With DFT-LDA, we obtain for a (100)-oriented YSc2InN4 surface (I-4m2, tetragonal) (11.6-Å-thick slab) a valence band maximum below the vacuum level of 3.81 eV.
Calculations on a (0001)-oriented scandium oxide surface (R-3c, rhombohedral) (9.4-Å-thick slab) with DFT (PBE) yield a calculated direct gap E_g,dir of 4.203 eV. In experiments on bulk Sc2O3 (Ia-3), the band gap is 5.7 eV.
With DFT (PBE), we obtain for neutral Ta on the Nb site in ordered BTa0.5Nb0.5O4 (I-4m2, tetragonal) (48-site supercell, all Δμ = 0 relative to the elemental phases) an E_form of -0.64 eV.
With r2SCAN meta-GGA, we obtain for a (11-20)-oriented β-Zr2N2S surface (3.6-Å-thick slab) an electron affinity of 4.13 eV.
With DFT (PBEsol), we obtain for the (11-20) surface of LaYAl6 (P-6m2) (12.9 Å film) a DOS within ~0.2 eV of E_F of 0.483 states/eV per atom.
Calculations on a neutral interstitial B atom in niobium carbide (I4/mmm, tetragonal) (+1.6% biaxial strain in the (001) plane, 32-atom supercell) with DFT (PBE) yield a DOS within ~0.4 eV of E_F of 0.357 states/eV per atom.
With DFT (PBEsol), we obtain for Ca6Ge2SO (C2/m, monoclinic) a transverse elastic wave velocity in the polycrystal of 2.797 km/s and a θ_D from the mean sound velocity of 323.5 K.
With r2SCAN+rVV10, we obtain for W-site In (site 1 of 2) in NbW2MoS8 (P3m1, trigonal) (1 out of 6) (remark: doubtful: it includes the strain energy of another functional's geometry) a substitutional energy of 4.45 eV.
Calculations on a neutral interstitial H atom in potassium perrhenate (C2/c, monoclinic) (supercell of 24 atoms) with DFT (PBEsol) yield a total magnetic moment per cell of 1 μ_B.
With rVV10, we obtain for GeSb2Se2Te2 (R3m) a cell parameter a of 4.227 angstrom, a c lattice constant of 40.33 angstrom, a density of 5.822 g/cc, an average nearest-neighbor distance ⟨d_NN⟩ of 2.922 angstrom and an average interlayer spacing of 13.44 angstrom.
Calculations on C-site N (site 1 of 4) in ordered Ge0.5Si2Sn0.5C2 (P3m1, trigonal) (1 out of 12) with DFT (PBE) yield a substitutional energy of 0.28 eV.
With r2SCAN meta-GGA, we obtain for a (11-20)-oriented HfNb2VC4 surface (R3m, rhombohedral) (4.7-Å-thick slab) a work function φ of 3.86 eV.
Calculations on a (0001)-oriented hexagonal close-packed nickel surface (18.4-Å-thick slab) with DFT (PBE) yield a DOS within ~0.2 eV of E_F of 2.081 states/eV per atom, a spin polarisation near the Fermi level of -83.43 % and a largest local magnetic moment (spin contribution) of 0.652 μ_B.
Calculations on Sn-site In (site 1 of 2) in ordered Mg0.5Cd0.5SnO3 (R3, rhombohedral) (1 out of 8) with DFT (PBEsol) yield a cell parameter a of 5.410 angstrom, a c lattice constant of 14.42 angstrom, a mean distance between the dopant and its 6 nearest neighbours of 2.174 angstrom and a change in average atomic volume of 0.441 %.
Calculations on O-site F (next to 2 Sn) in Ba2TiSnO6 (P4mm, tetragonal) (x_F = 16.7%) with DFT (PBE) (remark: doubtful) yield a calculated widest band gap in the vicinity of the Fermi level of 1.464 eV.
With r2SCAN0, we obtain for zinc-blende cadmium oxide a calculated band gap of 1.92 eV. In the lab, CdO (Fm-3m) shows an optical gap of 2.5 eV.
Calculations on the (010) surface of CaLa5 (C2/m) (5.6 Å film) with DFT (PBEsol) yield a DOS within ~0.2 eV of E_F of 1.953 states/eV per atom.
Calculations on a (010) film of InGaAlAs3 (about 10 Å thick ({100} on the underlying tetragonal axes), with Sb for the outermost As) with r2SCAN meta-GGA yield a valence band maximum below the vacuum level of 4.66 eV.
With r2SCAN meta-GGA, we obtain for a (010) thin film of FeCoNi (thickness ≈ 9 Å, indices referred to the ordered cell, Mn substituted for the outermost Fe) a net magnetic moment μ of 1.94 μB per atom.
Calculations on ScAl3N4 (Cm) with DFT (PBE) yield a formation energy of -1.38 eV atom⁻¹.
Calculations on an atomically thin sheet of ordered In0.75Ga0.25Te0.5Se0.5 (Cm, monoclinic) (2 monolayers) with PBE+D3(BJ) (remark: doubtful) yield an electron affinity of 4.42 eV.
Calculations on SrPd5 (P6/mmm, hexagonal) with vdW-DF-cx yield a DOS within ~0.4 eV of E_F of 0.799 states/eV per atom.
With SevenNet-0+D3(BJ) (machine-learned potential), we obtain for ordered Na0.625Li0.375F (I4/mmm, tetragonal) an atomic volume of 10.9 Å^3/atom.
Calculations on K5Sr2Sb3 (I4/mmm, tetragonal) with PET-MAD-S 1.6 (machine-learned potential) yield a formation energy of -0.81 eV atom⁻¹.
With DFT (PBE), we obtain for the (001) surface of PdAu2 (Cmcm) (6.2 Å film) a work function φ of 5.21 eV.
With PET-OMAD-S (machine-learned potential), we obtain for tetragonal tungsten disilicide a formation energy of -0.44 eV atom⁻¹. When WSi2 (I4/mmm) is measured, the formation enthalpy is -91.8 kJ/mol.
Calculations on ordered Sc0.6Ga0.4N (C2/m, monoclinic) with SevenNet-0 (machine-learned potential) yield a formation energy of -1.21 eV atom⁻¹.
Calculations on a neutral vacancy on the Zr sublattice (site 1 of 2) in ordered Zr0.75Hf0.25O2 (Amm2, orthorhombic) (24-site supercell, all Δμ = 0 relative to the elemental phases) with DFT (PBEsol) yield an E_form of 16.51 eV.
With DFT (PBEsol), we obtain for a neutral native Cu interstitial in KCuO (I4/mmm, tetragonal) (supercell of 36 atoms) a maximum host-atom displacement of 0.062 angstrom.
With rVV10+SOC, we obtain for an atomically thin sheet of InSbSeTe2 (R3m, rhombohedral) (1-layer slab) (remark: doubtful) an electron affinity of 4.92 eV.
Calculations on PbB2C2 (I4/mcm, tetragonal) with DFT (PBEsol) (remark: doubtful) yield a Hill shear modulus of 56.13 GPa, a Hill-averaged Young's modulus of 146.2 GPa, an elastic stiffness constant C11 of 304.6 GPa, an elastic stiffness constant C12 of 195.8 GPa, an elastic stiffness constant C13 of 47.59 GPa and an elastic stiffness constant C33 of 119.5 GPa.
Calculations on a (010)-oriented Ge2NPO surface (Cc, monoclinic) (9.3-Å-thick slab) with HSE06@PBE yield a valence band maximum below the vacuum level of 6.24 eV.